Computed values

We ran HSE on a neutral antimony-on-germanium antisite defect (Sb_Ge) (6-fold site) in GeBiSbTe4 in P2 (28-site supercell, all Δμ = 0 relative to the elemental phases) (remark: doubtful: it includes the strain energy of another functional's geometry) and found that its ΔEf is 0.19 eV. When a neutral O vacancy (next to 2 Si) in GeSiN2O in Pmm2 (40-atom cell, from the pure elements) is calculated with HSE, the ΔEf is 5.56 eV.